## indium zinc oxide (amorphous, 1 In per 5 Zn), Zn atom (bonded to 4 O; 3.55 Å from the defect) at an O vacancy holding two H (charge +2; as one H on metal and a hydroxyl; the missing O was bonded to 4 Zn; nearest metals Zn at 1.7 Å, Zn at 2.0 Å, Zn at 2.2 Å, Zn at 2.6 Å and In at 3.1 Å)
DFT-r2SCAN results
remark: such values missed their lab check; a learned potential made the glass; includes a lasting rearrangement of the glass
⁶⁷Zn quadrupolar coupling constant C_Q: -51.9 MHz
asymmetry η_Q of the quadrupole coupling tensor: 0.69